vdW-DF run on CrF3 (space group R-3c), substitutional Ni impurity at the Cr site, substituted fraction x = 1/8 (remark: doubtful: it includes the strain energy of another functional's geometry) finished: energy of substitution = 3.9 eV
r2SCAN+rVV10 run on GeBiSbTe4 (space group R3m), 2D form, 1-layer slab (remark: doubtful) finished: valence band maximum below the vacuum level = 4.8 eV
optB88-vdW run on Ge7Si5 (space group P3m1) finished: calculated widest DOS gap near the Fermi level E_F = 0.301 eV, calculated energy of the lowest unoccupied state relative to the highest occupied state = 0.301 eV
r2SCAN+rVV10 run on Nb2VCN2 (space group I4/mmm), neutral antisite Nb on the vanadium sublattice, 30-atom host supercell finished: density of states within about 0.4 eV of the Fermi energy = 0.478 states/eV per atom